Simulation summary

Compound & Case & Method & Remark & Binding energy per atom relative to isolated adatoms (positive = bound) [eV] & Energy required to detach a single atom from the cluster onto the bare surface as an isolated adatom [eV] & Formation energy per metal atom (reference: bulk metal) [eV] & E$_b$ = (E$_{slab}$ + n E$_{atom}$ − E$_{cluster}$/slab)/n [eV] \\
\hline
Rh2 cluster adsorbed on the bare TiN(111) surface with Ti termination & lowest-energy structure found, unreacted with the surface & PBEsol & the same calculation in r2SCAN+rVV10 missed its lab check; includes a change of the slab's own moment; the slab's magnetism may be an artefact & 0.05 & 0.10 & -0.46 & 7.13 \\